PBE run on WMoSeTe3 (P3m1) (remark: doubtful: it includes the strain energy of another functional's geometry) finished: E_f = -0.3 eV atom⁻¹
r²SCAN+rVV10 run on Ba2HfTiSe6 (P-3m1) finished: density of states within about 0.2 eV of the Fermi energy = 0.211 states/eV per atom
PBE run on alpha-Si3N4 (P31c), +1% biaxial strain in the (0001) plane finished: E(ε) − E(0) = 3.020 meV per atom, ⟨σ∥⟩ (tension positive) = 4.649 GPa
GFN1-xTB (tight binding) run on zirconium(IV) sulfide (ZrS2), sheet, both in-plane lattice constants changed by +1.5% finished: lowest optical-branch frequency at the BZ center (negative for an imaginary mode) = 102.7 cm^-1